Calculated properties

[r2SCAN ΔSCF on r2SCAN+rVV10 geometries] clean (-111)-oriented monoclinic HfO2 surface, surface Hf atom (bonded to 6 O, and to O of the adsorbate; 0.9 Å below the adsorbate-free surface's top heavy atom; one of 3 alike) beside reacted dicobalt hexacarbonyl tert-butylacetylene (rearranged), coverage 0.76 per nm² (remark: its lab check passed, but had no case like this; its calibration, in a metal, may not carry over; other products may be lower; less sure, as electrons probably drifted into a level that the hole pulls down; less sure for a transition metal in a compound): EB(Hf 4f7/2) (adsorbate-free surface E_vac = 0, calibrated to one experimental line) = 21.72 eV